First-principles data

Within PBEsol + Landauer transport, oxygen interstitial in an asymmetric Σ27 CSL boundary of fcc rhodium, misorientation angle 35.4°, boundary planes (1 -4 1)/(-11 -4 5) (site ranked 18 of 146 by stability with a machine-learned interatomic potential (1 = most stable), 1.09 solute atoms/nm²) (remark: the same calculation in r2SCAN missed its lab check on pure metals' clean boundaries) is found to have a change in specific resistance relative to the clean grain boundary of 0.012 fΩ m², a Sharvin-corrected specific resistance of 0.467 fΩ m², a 1 − T̄ for electrons incident from the (1 -4 1) grain (T̄ = mean transmission probability) of 52.4 %, a 1 − T̄ for electrons incident from the (-11 -4 5) grain (T̄ = mean transmission probability) of 52.0 % and a Landauer–Büttiker conductance per unit area of 1.117 ×10¹⁵ S/m².
Within ωB97M-V/SMD//B3LYP-D4, the aqueous cleavage of the Si-O bond of SiF2-O in the ring SiF2O(SiH2O)3 (a cluster model of SiO2) by HF with H3O⁺ (3 additional explicit water molecules, 1 M preassociated etchant, associative pathway) (remark: this method missed its lab check) is found to have a gas-phase electronic energy component of the Gibbs free energy of activation at 25 °C of 32.4 kJ mol⁻¹, a continuum solvation contribution to the Gibbs energy of activation at 25 °C of -56.6 kJ mol⁻¹, a zero-point energy contribution to the Gibbs free energy of activation at 25 °C of 16.0 kJ mol⁻¹, a thermal enthalpy contribution to ΔG‡ at 25 °C of -2.0 kJ mol⁻¹ and a ΔG‡ − ΔH‡ at 25 °C (entropic term, −TΔS‡) of 63.2 kJ mol⁻¹.
Sb_In in c-indium sesquioxide (Wyckoff 8a site, 6-fold coordinated by O, mean neighbour distance 2.18 Å) was studied in DD-RSH-CAM + a hydrogenic model with r²SCAN's band mass (remark: the host's gap may be too wide), where its (+/2+) level relative to the valence band maximum equals 3.58 eV, its (+/2+) level's depth below the conduction band minimum equals 0.10 eV, its (0/+) level relative to the valence band maximum equals 3.65 eV and its (0/+) level's depth below the conduction band minimum equals 0.03 eV.
The reaction O-H* + SiH3(NiPr2) → O-SiH3* + HNiPr2 (first ligand exchange) on Ge(100)-(2×1), OH + H on every dimer, non-alternating (all OH on the same side of the dimer row) (lateral cell area of 1.28 nm²) was studied in HSE06-D3(BJ)//r²SCAN+rVV10 (remark: r2SCAN+rVV10 missed its lab check on barriers; a higher saddle may lie on the way; includes a rearrangement after desorption), where its overall reaction barrier, maximum energy rise from any state to a subsequent state, including product desorption equals 0.53 eV.
The reaction O-H* + HfCl4 → O-HfCl3* + HCl at a full inhibitor layer of benzenethiol (bound by PhSH + OH* → C6H5S* + H2O; 4.2 per nm²) on amorphous HfO2 with 6.7 OH per nm² (1.19 nm² cell) was studied in ωB97M-V//r²SCAN+rVV10 (remark: not checked against measurements; one patch of a glass that a learned potential made; other bonds change too), where its reaction energy including product desorption, relative to the separated reactants equals 0.21 eV.
wurtzite Al0.75Sc0.25N co-doped with Hf on 2.08% of cation sites and C on 2.08% of anion sites (zero pressure, one Al35Sc12HfCN47 SQS, single-domain state) was studied in r²SCAN+rVV10, where its clamped-ion piezoelectric constant e33 equals -0.50 C/m2, its ionic contribution to the piezoelectric coefficient e33 equals 2.92 C/m2 and its C33 (clamped-ion) equals 380 GPa.
PH3 adsorbed on H/Si0.5Ge0.5(100)-(2×1) (two H per dimer, one on each atom) (slab cell with a surface area of 1.22 nm²) was studied in optB88-vdW//r²SCAN+rVV10 (remark: not checked against measurements; one random arrangement of the alloy), where its molecular ΔE_ads (negative for binding) equals -0.28 eV.
S_C in 4H-carborundum (P63mc) (4H polytype, charge 0, on the C site with 4 Si at 1.88 to 1.90 Å, atom: Si with 3 C at 1.85 Å, 1 S at 2.49 Å and 3 Si at 2.51 to 2.53 Å, 2.5 Å from the defect) was studied in r²SCAN, where its ground-state Bader charge of Si equals 1.99 e and its Si Bader charge variation ΔQ with respect to the perfect lattice equals -0.75 e.
a parallel heterobilayer of ZrS2 on GaSe with AbbA CaB stacking (anion positions in capital letters, lowest plane first, strained to remove the lattice mismatch) was studied in HSE06-D3(BJ) on r²SCAN+rVV10 geometries (remark: not checked against measurements), where its electrostatic potential difference (vacuum above minus vacuum below) equals 19.1 mV.
Within r²SCAN-D4//PBE0-D3(BJ), the gas-phase reaction AlH2Cl → AlH + HCl (remark: not checked against measurements) is found to have a molar enthalpy of reaction, Δ_rH_m, at 298 K of 297.4 kJ mol⁻¹.
Ni_i migration in trigonal tungsten hemicarbide (W2C) (P-31m) was studied in RPBE on r²SCAN geometries (remark: not checked against measurements), where its migration barrier within the (001) plane equals 2.09 eV, its migration energy for three-dimensional diffusion equals 2.37 eV and its solution energy at the highest saddle point, relative to bulk Ni equals 4.54 eV.
Within PBE0-D3(BJ), gaseous [MoBr4]2 (remark: a ground state's spin is unsure) is found to have a shortest Mo-Br bond length (center to ligand) of 2.377 Å, a max. Mo-Br bond length (central atom to ligand) of 2.755 Å, an IAO partial charge of the central Mo atom of 0.92 e, a net Bader charge on the Mo center of 1.61 e and a distance between the two central atoms of 3.955 Å.
Within rev-vdW-DF2, a (100) slab of orthorhombic titanium monosilicide (TiSi) (Pnma) (outer planes as cut: Ti/Si/Si/Ti at depths of 0.0/0.9/1.4/2.3 Å, axes: 6.5 × 3.6 × 5.0 Å) (remark: not checked against measurements) is found to have a vacuum work function of 3.29 eV.
Within B2GP-PLYP-D3(BJ)//ωB97X-D3(BJ), the gas-phase dissociative electron attachment e⁻ + c-Si5H10 → H9Si5⁻ (SMILES [SiH]1[SiH2][SiH2][SiH2][SiH2]1) + H (parent molecule: cyclopentasilane) (remark: not checked against measurements) is found to have a thermodynamic energy threshold E_thr at 0 K of 1.26 eV.
Within HSE06 on r²SCAN+rVV10 geometries, antipolar o-Hf0.5Zr0.5O2 (Pbca) with Ce substituted at 6.25% of the cation sites (εxx = εyy = 0% referred to the polar phase's (111) plane, this phase's own lowest-energy orientation, one SQS realization, Hf15Zr15Ce2O64) (remark: not checked against measurements) is found to have a HOMO energy relative to the polar Pca2_1 film, anion-aligned of -0.11 eV and a CBO with respect to the polar Pca21 film, aligned at the anions of 0.02 eV.
Within HSE, Zn on Si's site next to interstitial O in diamond cubic Si (Fd-3m) (in its lowest form at each charge) (remark: the pair may not be bound) is found to have a defect level E(-1/-2) − Ev, hydrostatic strain with ΔV/V₀ = +1.5% of 0.975 eV and a (-1/-2) charge transition level above the VBM at +1% strain under uniaxial stress along [110], most favorable defect orientation of 0.952 eV.
Within HSE06 on r²SCAN+rVV10 geometries, lutetium-doped wurtzite GaN (4.17% of cation sites) (stress-free, single Ga46Lu2N48 special quasirandom structure, lowest-barrier path found without constraints for polarization reversal in 48 formula units) (remark: not checked against measurements) is found to have a switching barrier Eb of 104.8 meV per formula unit.
gaseous SnH2F (name: fluorodihydridotin) was studied in ωB97M-V without VV10//ωB97X-D3(BJ) (remark: not checked against measurements), where its static isotropic electronic polarizability α_iso equals 6.31 Å^3.
H⁺ fragment ion production via e⁻ + AcOH → CH2C(O)OH + H⁺ + 2e⁻ in the gas phase (parent molecule: acetic acid) was studied in CCSD(T)//ωB97X-D3(BJ), where its thermodynamic energy threshold E_thr at 0 K equals 17.80 eV.
the gas-phase dissociative ionization e⁻ + CuCp(py) → Cu(py) + Cp⁺ + 2 e⁻ (py: pyridine) was studied in B2GP-PLYP-D3(BJ)//ωB97X-D3(BJ) (remark: not checked against measurements), where its thermodynamic energy threshold E_thr at 0 K equals 11.63 eV.
a single gas-phase pair of neutral Hf and W atoms (lowest-lying electronic state obtained) was studied in scalar-relativistic r²SCAN, where its HOMO eigenvalue at an interatomic distance of 1.5 Å equals -3.13 eV, its HOMO eigenvalue at an interatomic distance of 1.6 Å equals -3.75 eV, its HOMO eigenvalue at an interatomic distance of 1.8 Å equals -3.40 eV, its HOMO eigenvalue at an interatomic distance of 2 Å equals -3.98 eV and its HOMO eigenvalue at an interatomic distance of 2.2 Å equals -4.09 eV.
The band of the bend of SiH bonded to two Cl and O (mixed with the skeletal bend at SiH bonded to two Cl and O; the higher in wavenumber of 2 such; one mode per cell) at the reacting site before the step O-SiHCl2* + H2O → O-SiHCl(OH)* + HCl (earlier: SiHCl3 binds at O-H and loses Cl as HCl) on SiO2 (amorphous, surface OH: 4.1 nm⁻²) (A_cell = 1.5 nm²) was studied in rev-vdW-DF2 (remark: such values missed their lab check in r2SCAN+rVV10; one small patch, and a learned potential made the glass), where its harmonic vibrational frequency equals 813 cm^-1.
Within r²SCAN-D4//ωB97X-D3(BJ), the gas-phase dissociative electron attachment e⁻ + Ga(OiPr)2 → Ga(OiPr) + OiPr⁻ (remark: not checked against measurements) is found to have a thermodynamic energy threshold E_thr at 0 K of 0.01 eV.
the dissociation of GeCl(OH) into Ge(OH) and Cl in the gas phase was studied in B2GP-PLYP-D3(BJ)//ωB97X-D3(BJ) (remark: not checked against measurements), where its bond cleavage energy at 0 K equals 4.26 eV.